Crystal; Symmetry; System; Theory; Remark; Result
orthorhombic scandium nickel germanide ScNiGe (010); Pnma, no. 62; 6.1 Å film; DFT (PBEsol); -; density of states within about 0.2 eV of the Fermi level 0.624 states/eV per atom
cubic intermetallic HfIrSn (110); F-43m, no. 216; 8.9 Å film; r2SCAN+SOC; -; density of states within about 0.2 eV of the Fermi level 0.822 states/eV per atom
Ni3AuInBi; P3m1; (11-20) surface, 6.6 Å film; AM05; -; density of states within about 0.2 eV of the Fermi level 0.742 states/eV per atom
HfRuSb; F-43m; (110) surface, 17.7 Å film; hybrid DFT (HSE06); -; density of states within about 0.2 eV of the Fermi level 0.744 states/eV per atom
BaCaZn; -; (100) film, about 14 Å thick (on the ordered crystal's own axes), with Sr for the outermost Ca; hybrid DFT (HSE06); -; density of states within about 0.2 eV of the Fermi level 0.806 states/eV per atom
monoclinic intermetallic Co2Pt3Ni4; C2/m, no. 12; -; DFT (PBEsol); -; "density of states within about 0.2 eV of the Fermi level 1.054 states/eV per atom; spin polarisation near the Fermi level -61.32 %; shear modulus (Hill average) 107.4 GPa; Young's modulus (Hill average) 281.2 GPa; largest spin moment on one atom 1.867 μB; Poisson's ratio (Hill average) 0.309"
tetragonal intermetallic Mn2Au3Al (110); P4mm, no. 99; 9.5 Å film; DFT (r2SCAN); -; "density of states within about 0.2 eV of the Fermi level 0.350 states/eV per atom; spin polarisation near the Fermi level -12.86 %; largest spin moment on one atom 4.363 μB"
Pt3Ag7; -; (110) film, about 9 Å thick ({111} on the underlying cubic axes), with Cu for the outermost Ag; BEEF-vdW; doubtful; density of states within about 0.2 eV of the Fermi level 0.521 states/eV per atom